DFT results

DFT (PBEsol) run on CuGaClBr3 in P1 (remark: doubtful) finished: mean distance to the nearest neighbour = 2.295 Å
r2SCAN meta-GGA run on Sr4In3Al in Pmm2, +1.2% [100]/[001] shear strain finished: mean distance to the nearest neighbour = 3.228 Å, shortest distance from Al to its first shell of neighbours = 2.965 Å, longest distance from Al to its first shell of neighbours = 2.965 Å
DFT (PBEsol) run on Fe3Pt4In in Pmmm, lattice parameters set to Fe3Pt4Al values finished: mean distance to the nearest neighbour = 2.597 Å, mean distance from the In site to its 12 nearest neighbours = 2.738 Å
HSE06 hybrid DFT run on RaAgSF in P4/nmm, +3% strain along [001], no Poisson relaxation finished: mean distance to the nearest neighbour = 2.724 Å, shortest distance from F to its first shell of neighbours = 2.736 Å, longest distance from F to its first shell of neighbours = 3.069 Å
r2SCAN meta-GGA run on CaRuNi3O8 in R-3m, lattice parameters set to BaRuNi3O8 values finished: mean distance to the nearest neighbour = 1.988 Å, mean distance from the Ca site to its 6 nearest neighbours = 2.652 Å
HSE06 hybrid DFT run on SrCaCu4O4 in I-4m2, +6.75% [100]/[001] shear strain finished: mean distance to the nearest neighbour = 1.948 Å
DFT (PBEsol) run on Pd3Co3Pt2Ni2 in P4mm, lattice parameters set to Fe3Co3Pt2Ni2 values finished: mean distance to the nearest neighbour = 2.476 Å, mean distance from the Pd site to its 8 nearest neighbours = 2.481 Å
HSE06+D3 run on ZrSnS2Se2 in P-3m1, lattice parameters set to TiSnS2Se2 values finished: mean distance to the nearest neighbour = 2.576 Å, mean distance from the Zr site to its 6 nearest neighbours = 2.595 Å